DFT results

r2SCAN run on N on O's site in amorphous In2O3, at an O site originally bonded to In at 2.12 Å, In at 2.12 Å, In at 2.18 Å, In at 2.25 Å (remark: a learned potential made the glass; not checked against measurements, and a related check on crystals missed; one site in one model) finished: energy of reaction of ½N2 with the oxygen vacancy of charge 0 to give a filled site of charge -1 (Fermi level at the bottom of the conduction band, negative if energetically favourable) = 0.55 eV, energy of reaction of ½N2 with the oxygen vacancy of charge +2 to give a filled site of charge -1 (Fermi level at the bottom of the conduction band, negative if energetically favourable) = 1.49 eV
DD-PBE0 run on Cl dopant at the O site of amorphous In-Zn-O with cation ratio In:Zn = 1:3, at an O site originally bonded to Zn at 2.02 Å, In at 2.11 Å, In at 2.11 Å, In at 2.45 Å (remark: a learned potential made the glass; not checked against measurements; one site in one model) finished: energy of reaction of ½Cl2 with the oxygen vacancy of charge 0 to give a filled site of charge +1 (Fermi level at the bottom of the conduction band, negative if energetically favourable) = -1.23 eV, energy of reaction of ½Cl2 with the oxygen vacancy of charge +2 to give a filled site of charge +1 (Fermi level at the bottom of the conduction band, negative if energetically favourable) = -0.90 eV